Calculated properties

At the r²SCAN level, C5Sn3Ta3V4 (R3m) shows a largest atomic magnetic moment of 0.66 μB, a magnetic polarization J of 0.00 T, a spin polarization ratio at the Fermi energy (absolute value) of 0.00 % and a min(E_non-FM) − EFM of -14 meV per magnetic atom.
At the r²SCAN level, FeIr2Mn (Cmcm) shows a largest atomic magnetic moment of 3.49 μB, a magnetic polarization J of 0.07 T, a spin polarization ratio at the Fermi energy (absolute value) of 31 % and a min(E_non-FM) − EFM of -47 meV per magnetic atom.
According to r2SCAN+U, Ni9O10 (P-1) has a largest atomic magnetic moment of 1.66 μB, a magnetic polarization J of 0.00 T and a min(E_non-FM) − EFM of -69 meV per magnetic atom.
At the HSE level, BiIMn3O24Se7 (P1) (remark: the magnetic order is undecided) shows a largest atomic magnetic moment of 2.58 μB, a magnetic polarization J of 0.06 T and a min(E_non-FM) − EFM of -1 meV per magnetic atom.